{"compound": "AlN", "system": "Y_Al–B_Al, charge +1, spin 1/2, about Cs symmetry, nucleus: Al with 4 N at 1.87 to 1.89 Å, 4.61 Å from the atom with the most spin, mean of 2 alike", "method": "PBEsol on HSE06 geometries", "remark": "the isotropic part lacks core polarization", "²⁷Al Fermi contact coupling A_iso [MHz]": 3.23, "²⁷Al dipolar hyperfine coupling b (A∥ = a_iso + 2b) [MHz]": 1.45}